Computed values

PW6B95-D3(BJ)//ωB97X-D3(BJ) gives the gas-phase insertion Si(CH3)3(N(CH3)2) + GeH2 → CH3GeH2Si(CH3)2N(CH3)CH3 a Δ_rH(298 K) of -149.1 kJ/mol.

PBE0-D3(BJ)//ωB97X-D3(BJ) gives the gas-phase ligand exchange Co(tmeda)Cl2 + Zn(C2H5)2 → Co(tmeda)(C2H5)Cl + Zn(C2H5)Cl (tmeda: tetramethylethylenediamine) (remark: not checked against measurements) a Δ_rH(298 K) of 38.0 kJ/mol.

CCSD(T)//ωB97X-D3(BJ) gives the gas-phase ligand exchange TiH3Br + SiH4 → TiH4 + SiH3Br (remark: not checked against measurements) a Δ_rH(298 K) of 139.4 kJ/mol.

CCSD(T)//ωB97X-D3(BJ) gives the gas-phase protolysis SnCl2I2 + HI → SnClI3 + HCl a Δ_rH(298 K) of -24.2 kJ/mol.

CCSD(T)//ωB97X-D3(BJ) predicts that the gas-phase formation of NbH2F3 and AlH2F from NbHF4 and AlH3 via ligand exchange (remark: not checked against measurements) has a Δ_rH(298 K) of -17.9 kJ/mol.

ωB97M-V//ωB97X-D3(BJ) predicts that Cl + CoH(PF3)4 → HCl + Co(PF3)4 (abstraction, gas phase) (remark: this method missed its lab check on transition metals' reaction enthalpies) has a Δ_rH(298 K) of -150.4 kJ/mol, a molar Gibbs energy change on reaction at 100 °C and a pressure of 1 bar of -166.7 kJ/mol, a molar Gibbs energy change on reaction at 200 °C and a pressure of 1 bar of -170.8 kJ/mol, a molar Gibbs energy change on reaction at 300 °C and a pressure of 1 bar of -174.7 kJ/mol and a molar Gibbs energy change on reaction at 400 °C and a pressure of 1 bar of -178.5 kJ/mol.

PW6B95-D3(BJ)//ωB97X-D3(BJ) gives the gas-phase formation of HfH3Cl and BH2Cl from HfH2Cl2 and BH3 via ligand exchange (remark: not checked against measurements) a Δ_rH(298 K) of 118.6 kJ/mol.

CCSD(T)//ωB97X-D3(BJ) predicts that the protonolysis reaction Sc(CH3O)2Cl(g) + CH3OH(g) → Sc(CH3O)3(g) + HCl(g) (remark: the same calculation in ωB97M-V missed its lab check on transition metals' reaction enthalpies) has a Δ_rH(298 K) of 41.5 kJ/mol.

r²SCAN-D4//ωB97X-D3(BJ) gives the protonolysis reaction WO(CH3O)F3(g) + CH3OH(g) → WO(CH3O)2F2(g) + HF(g) (remark: the same calculation in ωB97M-V missed its lab check on transition metals' reaction enthalpies) a Δ_rH(298 K) of 13.8 kJ/mol.

PBE0-D3(BJ)//ωB97X-D3(BJ) gives the gas-phase protolysis Hf(CH3O)3(NH2) + NH3 → Hf(CH3O)2(NH2)2 + CH3OH (remark: the same calculation in ωB97M-V missed its lab check on transition metals' reaction enthalpies) a Δ_rH(298 K) of 71.1 kJ/mol.

PW6B95-D3(BJ)//ωB97X-D3(BJ) predicts that the reaction RuF5(g) + SiH3N(CH3)2(g) → Ru(N(CH3)2)F4(g) + SiH3F(g) (ligand exchange) (remark: not checked against measurements) has a Δ_rH(298 K) of -236.1 kJ/mol.

CCSD(T)//ωB97X-D3(BJ) predicts that the gas-phase formation of SiHBrCl2 and BBr2Cl from SiHCl3 and BBr3 via ligand exchange (remark: not checked against measurements) has a Δ_rH(298 K) of -2.5 kJ/mol.